Simulation summary

When chalcopyrite ZnGeN2 is calculated with WC, the E_form is -0.48 eV atom⁻¹.
We ran DFT (LDA) on monoclinic SnPt2S6 [C2/m] (remark: doubtful: it includes the strain energy of another functional's geometry) and found that its E_form is -0.60 eV atom⁻¹.
We ran r²SCAN+SOC on SrCdZn2In [Imm2] and found that its E_form is -0.29 eV atom⁻¹.
When tetragonal BaCaMg [I4mm] is calculated with r²SCAN+D3(BJ)-ATM, the E_form is -0.02 eV atom⁻¹.